WRe2S6, nanosheet / DFT-PBEsol / work function: 4.2 eV